Computed values

According to LDA, Zn2HfO4 [Cmmm] (remark: doubtful) has a hole eff. mass (directional harmonic avg.) of 1.604 m_0.
At the HSE06 level, BaMn2PAs [I4mm] (remark: doubtful: it relaxed to a cell whose proportions differ from the given one's by over 8%) shows an isotropic aggregate V_S of 2.204 km/s and a θ_D from elastic constants of 252.9 K.
According to PBEsol, CaMgYWO6 [Cm] has a volume of 12.4 Å³ per atom.
At the r²SCAN level, ZnN6 [C2] (biaxially strained by -2.4% in the (001) plane) shows a volume of 13.6 Å³ per atom.
According to PBEsol, SrMg2P2 [I4/mmm] has a minimum optical phonon frequency ω_min at the Γ point (imaginary modes negative) of 56.81 1/cm.
At the PBEsol level, Ga4As3P [P-43m] shows a maximum zone-centre vibrational frequency of the computational cell of 337.0 1/cm and a formation energy referenced to the F-43m phases of GaP and GaAs of 5.759 meV atom⁻¹.
At the r2SCANh level, COS [R3m] shows a theoretical band gap of 6.07 eV.
According to Stillinger-Weber (force field), CdHg3Te4 [I-42m] ([001], [110] shear strain component = +2.25%) has a minimum optical phonon frequency ω_min at the Γ point (imaginary modes negative) of 56.30 1/cm.
According to HSE06, Ag2Al2Se2TeS [P1] (remark: doubtful: it includes the strain energy of another functional's geometry) has a formation energy referenced to the Cc phases of AgAlSeTe and AgAlSeS of 10.50 meV atom⁻¹.
At the WC level, La3Ga2 [I4/mmm] (biaxially strained by +1.5% in the (001) plane) shows a theoretical band gap of 0.00 eV.
According to AM05, Li3Ti3Ir3Sn2Si [Imm2] has a formation energy referenced to the F-43m phases of LiTiIrSn and LiTiIrSi of 7.438 meV atom⁻¹.
According to PBE0+SOC, Cd2SeTe [P3m1] has a theoretical band gap of 1.39 eV.